DFT results

SrNiF6 (space group R-3), keeping the CaNiF6 lattice; PBEsol+U (remark: without LO-TO splitting); highest-frequency Γ mode without LO–TO splitting: 644 cm⁻¹
rutile iridium oxide, sheared by +1.12% between the [100] and [001] axes; HSE06; density of states N(E) averaged over approximately E_F ± 0.2 eV: 0.375 states/eV per atom; strain energy per atom: 0.523 meV/atom; shear component of the stress tensor: 1.428 GPa